Calculated properties

Within r2SCAN+rVV10, SrPb₃Sn₂Se₆ (C2/m, monoclinic) is found to have a per-atom electron population of the occupied Se(4p) states of 4.7 and a centre of gravity of the occupied Se 4p states with respect to the top of the valence band of -2.75 eV.